First-principles data

Q: What does PBEsol+DMFT give for Al3 Ti4 in P6/mmm?
A: The highest long-lived on-site d-electron moment in the paramagnetic (PM) phase is 0.139 μ_B, the largest unscreened (instantaneous) d-shell local moment is 1.655 μ_B and the quasiparticle mass renormalization is 1.190.